First-principles data

1. tetragonal Al3Ga2N5 (I-4m2), at 6 GPa: PBE+D3 hole conductivity effective mass (directional harmonic mean) 0.648 m₀
2. monoclinic CdPTe3 (C2/m), -2.25% uniaxial strain along [100]: PBE+D3(BJ) (remark: doubtful: the gap is so narrow that the bands may be inverted) hole conductivity effective mass (directional harmonic mean) 0.425 m₀
3. HgAsNI2 (Amm2): LDA hole conductivity effective mass (directional harmonic mean) 0.669 m₀
4. NaAgNb2O6 (R3): SCAN (remark: doubtful) hole conductivity effective mass (directional harmonic mean) 2.049 m₀
5. monoclinic S5Se3W4 (Pm), +0.5% biaxial strain in the (001) plane: GFN1-xTB (tight binding) (remark: doubtful) hole conductivity effective mass (directional harmonic mean) 0.727 m₀
6. AgCuCl2 (P3m1), +1.2% biaxial strain in the (0001) plane: LDA hole conductivity effective mass (directional harmonic mean) 0.645 m₀, strain energy 0.494 meV per atom, avg. in-plane stress (+ = tension) 0.424 GPa
7. trigonal Al3AsPSb (P3m1), at 2 GPa: GGA-PBE hole conductivity effective mass (directional harmonic mean) 0.251 m₀
8. rhombohedral Al3InP4 (R3m), +0.75% biaxial strain in the (10-10) plane: WC hole conductivity effective mass (directional harmonic mean) 0.343 m₀, strain energy 1.183 meV per atom, avg. in-plane stress (+ = tension) 1.139 GPa
9. tetragonal NaNbO2S (P4/mmm), at 20 GPa: optB88-vdW hole conductivity effective mass (directional harmonic mean) 0.208 m₀
10. rhombohedral AlGaO6Sc2 (R3): GGA-PBEsol (remark: doubtful) hole conductivity effective mass (directional harmonic mean) 2.459 m₀
11. W3MoS12 (P4): GGA-PBEsol hole conductivity effective mass (directional harmonic mean) 2.219 m₀
12. rhombohedral Mg5S4Se (R3m): LDA hole conductivity effective mass (directional harmonic mean) 0.688 m₀